Simulation summary

RPBE on r2SCAN geometries gives Ni on Nb's site in Nb2N (P-31m) (rich limits set by the pure elements or spontaneous vacancies, ignoring other compounds) (remark: not checked against measurements) a solution energy of Ni under Nb-rich conditions, relative to bulk Ni of 2.18 eV and a solution energy of Ni under N-rich conditions, relative to bulk Ni of 0.97 eV. r2SCAN+rVV10 gives one Ar atom in ZrO2 glass (site of lowest insertion energy in one supercell, nearest atom of the unperturbed glass 1.65 Å from its center, tightest contact Ar–O 2.69 Å) (remark: not checked against measurements; a learned potential made the glass; bonds of the glass change) an insertion energy (from the gas phase, negative when bound) of 1.84 eV and a solution-energy zero-point correction ΔE_ZPE of 0.03 eV.